Calculated properties

At the GGA-PBEsol level, the (11-20) surface of PbNb2O6 (space group R3m) shows a γ_surf of 0.87 J/m^2.

At the r²SCAN level, Hf2Au(20-21) (space group #194) shows a γ_surf of 1.52 J/m^2.